Calculated properties

- AgAu3Sn [Cm]: r²SCAN mean atomic volume 18.6 Å³ per atom
- ordered Cs0.5Li2.5Bi [P3m1]: GGA-PBEsol mean atomic volume 28.0 Å³ per atom